First-principles data

tetragonal Pd4Ge [P4/nbm, tetragonal]
functional: PET-OMAD-S (machine-learned potential)
wavenumber of the lowest-lying optical phonon at the Brillouin zone centre (negative if imaginary): 64.95 cm^-1

monoclinic ZrCu2Tl2Se4 [C2/m, monoclinic], under biaxial strain of -0.5% in the (001) plane
functional: DFT (PBEsol)
strain energy: 0.340 meV per atom
half-trace of the in-plane stress tensor (compression negative): -0.424 GPa

CuO [P42/mmc], +4.5% shear strain between [001] and [100]
functional: DFT-LDA
D(E) averaged from about 0.2 eV below to about 0.2 eV above E_F: 0.550 states/eV per atom
average v_F: 3.020 10⁵ m/s

monoclinic KO3I [P2_1/m, monoclinic]
functional: DFT-LDA
remark: doubtful: it includes the strain energy of another functional's geometry
formation energy per atom: -1.10 eV atom⁻¹
lab value: formation enthalpy = -508.2 kJ/mol (monoclinic, 298 K)

tetragonal AuAgCo4Zr6 [I4/mmm, tetragonal], under uniaxial strain of +1% in the [001] direction
functional: DFT (PBEsol)
mean atomic volume: 16.7 Å3/atom

trigonal Al2GaScO6 [P-3m1, trigonal]
functional: DFT-LDA
formation energy per atom: -3.17 eV atom⁻¹

TaPd [R-3m]
functional: hybrid DFT (HSE06)
compression modulus: 204 GPa

orthorhombic Ag2GeTe3 [Cmc2_1, orthorhombic]
functional: hybrid DFT (HSE06)
mean atomic volume: 31.5 Å3/atom